Simulation summary

According to r2SCAN+U, orthorhombic CuFeSc2O5 [#31] has a density of 4.60 g cm⁻³.

According to r2SCAN+rVV10, AlSnO2 [P21/c] has a density of 5.63 g cm⁻³, a decomposition energy (negative if stable) of 71 meV per atom, a cohesion energy of 5.63 eV per atom and a D(EF) of 0.09 per eV per atom.

At the r²SCAN level, YAlCO [P63mc] shows a density of 4.46 g cm⁻³, a decomposition energy (negative if stable) of 23 meV per atom and a cohesion energy of 6.38 eV per atom.

According to r2SCAN+U, CdVO3 [Imma] has a density of 5.26 g cm⁻³.

At the r²SCAN level, Li6TiSi [R-3m] shows a density of 1.46 g cm⁻³, a decomposition energy (negative if stable) of 121 meV per atom, a cohesion energy of 2.45 eV per atom and a D(EF) of 0.45 per eV per atom.

At the r²SCAN level, tetragonal KTcAs [#129] shows a density of 4.03 g cm⁻³, a decomposition energy (negative if stable) of 60 meV per atom, a cohesion energy of 3.67 eV per atom and a D(EF) of 0.55 per eV per atom.

According to GGA-PBEsol, Cr3CAs [Cmcm] has a density of 7.39 g cm⁻³, a decomposition energy (negative if stable) of 62 meV per atom and a D(EF) of 0.81 per eV per atom.

According to r2SCAN+rVV10, triclinic FeRh7Bi16 [#1] has a density of 11.66 g cm⁻³, a decomposition energy (negative if stable) of 40 meV per atom, a cohesion energy of 3.76 eV per atom and a D(EF) of 0.30 per eV per atom.

At the r2SCAN+rVV10 level, Ni3GeS5 [P3m1] shows a density of 4.57 g cm⁻³, a decomposition energy (negative if stable) of 28 meV per atom, a cohesion energy of 4.25 eV per atom and a D(EF) of 0.04 per eV per atom.

At the r²SCAN level, rhombohedral Y7B [#166] shows a density of 4.26 g cm⁻³, a decomposition energy (negative if stable) of 149 meV per atom, a cohesion energy of 4.35 eV per atom and a D(EF) of 0.84 per eV per atom.

According to r²SCAN, monoclinic TbFe2SiC [#15] has a density of 7.43 g cm⁻³, a decomposition energy (negative if stable) of 84 meV per atom and a D(EF) of 0.29 per eV per atom.

At the r²SCAN level, triclinic BaSr2MoSe6 [#1] shows a density of 4.86 g cm⁻³, a decomposition energy (negative if stable) of 77 meV per atom and a cohesion energy of 4.23 eV per atom.

At the r²SCAN level, monoclinic Ag4CdFe2SnO8 [#12] shows a density of 6.87 g cm⁻³, a decomposition energy (negative if stable) of 26 meV per atom and a cohesion energy of 4.07 eV per atom.

At the r2SCAN+U level, tetragonal SrCa2CuFe2O7 [#123] shows a density of 4.81 g cm⁻³ and a decomposition energy (negative if stable) of 12 meV per atom.

According to r²SCAN, trigonal Y10B14O3 [#164] has a density of 5.34 g cm⁻³, a decomposition energy (negative if stable) of 31 meV per atom, a cohesion energy of 6.23 eV per atom and a D(EF) of 0.32 per eV per atom.

According to r2SCAN+rVV10, AgBi3 [Pm] has a density of 9.88 g cm⁻³, a decomposition energy (negative if stable) of 19 meV per atom, a cohesion energy of 2.68 eV per atom and a D(EF) of 0.17 per eV per atom.